Computed values

| compound | space group | system | method | result |
|---|---|---|---|---|
| ordered Ge0.3Si0.7 | R3m, no. 160 | +1.5% biaxial strain in the (0001) plane | hybrid DFT (HSE06) | lowest ω_opt(Γ) (< 0 if imaginary) 66.68 cm^-1 |
| Sr2Fe2MnCoSi4 | C222, no. 21 | - | SevenNet-0 (machine-learned potential) | polycrystalline shear wave velocity 2.565 km/s; θD from the mean sound velocity 329.1 K |
| ordered MoAs0.5P0.5 | Pmn21, no. 31 | - | DFT (PBEsol) | intrinsic resistivity at 300 K 45.1 uOhm cm |
| Ti3WC3N | R3m | - | r2SCAN+SOC | average DOS within approximately ±0.2 eV of the Fermi level 0.336 states/eV per atom |
| Sc3CuGa5 | P-62m, no. 189 | - | hybrid DFT (HSE06) | average DOS within approximately ±0.2 eV of the Fermi level 0.363 states/eV per atom |
| CaCdGe | P4/nmm | - | DFT (r2SCAN) | lowest ω_opt(Γ) (< 0 if imaginary) 82.27 cm^-1 |
| Ti2Ir2BiSb | P-4m2, no. 115 | - | PET-OMAD-S (machine-learned potential) | lowest ω_opt(Γ) (< 0 if imaginary) 68.28 cm^-1 |
| Y2ZnGeO6 | R-3, no. 148 | - | hybrid DFT (HSE06) | average electron effective mass 0.46 m0 |